Ti3Pt5/Ge(111) was studied in r2SCAN, where its areal energy density of the interface equals 0.76 J/m2. Within r2SCAN, NbAl3/AlAs(001) is found to have an areal energy density of the interface of 1.25 J/m2. MoIr3/3C-SiC(001) was studied in r2SCAN, where its areal energy density of the interface equals 0.99 J/m2. Within r2SCAN, PdGa/F-terminated diamond(110) is found to have an areal energy density of the interface of -3.39 J/m2. Within r2SCAN, Rh2Si/ZnSe(001) is found to have an areal energy density of the interface of 1.46 J/m2. Within r2SCAN, TiCu/diamond(111) is found to have an areal energy density of the interface of 1.80 J/m2. HfRu/Si(111) was studied in r2SCAN, where its areal energy density of the interface equals 0.88 J/m2. Hf2Ga on 6H-SiC(0001) was studied in r2SCAN, where its areal energy density of the interface equals 0.97 J/m2. Ta2C/ZnO(10-10) was studied in r2SCAN, where its areal energy density of the interface equals -1.70 J/m2. Zr3Si2 on Si(001), with segregated As was studied in r2SCAN, where its areal energy density of the interface equals 0.80 J/m2. Within r2SCAN, Ta5Si3/Si(001), with segregated Ge is found to have an areal energy density of the interface of 1.62 J/m2. MoAl5/AlGaN2(0001) was studied in r2SCAN, where its areal energy density of the interface equals 1.23 J/m2. Sc2Pt/3C-SiC(110) was studied in r2SCAN, where its areal energy density of the interface equals 1.33 J/m2. Within r2SCAN, CaSi/Si(110), with segregated Sc is found to have an areal energy density of the interface of 0.18 J/m2. HfIr3/GaN(000-1) was studied in r2SCAN, where its areal energy density of the interface equals 1.64 J/m2. Within r2SCAN, LaPt5/GaN(0001) is found to have an areal energy density of the interface of 0.57 J/m2. Within r2SCAN, HfAl3/6H-SiC(0001) is found to have an areal energy density of the interface of 1.80 J/m2. CoSi/AlN(000-1) was studied in r2SCAN, where its areal energy density of the interface equals 2.36 J/m2. Within r2SCAN, HfRh3/InAs(001) is found to have an areal energy density of the interface of 0.49 J/m2. Within r2SCAN, TiSb2/SiGe(001) is found to have an areal energy density of the interface of 1.03 J/m2. Zr2Ni/diamond(001) was studied in r2SCAN, where its areal energy density of the interface equals 2.91 J/m2. AgZn on 3C-SiC(001) was studied in r2SCAN, where its areal energy density of the interface equals 1.58 J/m2. Within r2SCAN, Hf3Si2/Si(001), with segregated H is found to have an areal energy density of the interface of 0.99 J/m2. Within r2SCAN, ScAs/AlGaN2(10-10) is found to have an areal energy density of the interface of 0.84 J/m2.